Computed values

free-standing (110) slab of polar orthorhombic (Pca21) HfO2 with 16 cation layers, polar c axis, bare surfaces; r2SCAN+rVV10 (remark: not checked against measurements); cation sublattice layer spacing L7–L8 (L1 at the surface, both faces averaged) 1.565 Å; cation sublattice layer spacing L8–L9 (L1 at the surface, both faces averaged) 2.048 Å
free-standing (101) slab of polar orthorhombic (Pca21) ZrO2 with 8 cation layers, biaxially strained by +3%, positive and negative faces capped with OH⁻ and H⁺ respectively, 1 of each per 39 Å² cell, polar axis [001]; r2SCAN+rVV10 (remark: not checked against measurements); interlayer separation Δz between cation planes 7 and 8 (plane 1 at the positive polar surface) 1.561 Å
a free-standing (011) film of 8 cation layers cut from polar orthorhombic (Pca21) Hf0.5Zr0.5O2, polar axis c, Hf and Zr in alternate planes, with 1 × (F⁻ added on the positive face and O replaced by F on the negative face) per 37 Å² cell; r2SCAN+rVV10 (remark: not checked against measurements); interlayer separation Δz between cation planes 7 and 8 (plane 1 at the positive polar surface) 1.608 Å
unsupported MgO(210) film (NaCl structure, Fm-3m, 16 cation layers), (2×1) surface cell of 39 Å², 4 H2O adsorbed per side; r2SCAN+rVV10 (remark: not checked against measurements); cation sublattice layer spacing L7–L8 (L1 at the surface, both faces averaged) 0.934 Å; cation sublattice layer spacing L8–L9 (L1 at the surface, both faces averaged) 0.938 Å